Calculated properties

Ca2Ir2Cd [Immm] by r²SCAN (remark: the magnetic order is undecided) → maximum on-site magnetic moment 0.31 μ_B, magnetization 0.00 T, absolute spin polarisation at the Fermi level 0.0 %, energy change from FM to the most stable non-FM ordering -2 meV per magnetic atom